Ru (P63/mmc), random substitution of ruthenium by silver, 6.2 defects per 100 lattice sites by r2SCAN on PBEsol geometries → approximate Ru share of the projected DOS at the Fermi level 98 %, approximate Ag share of the projected DOS at the Fermi level 2 %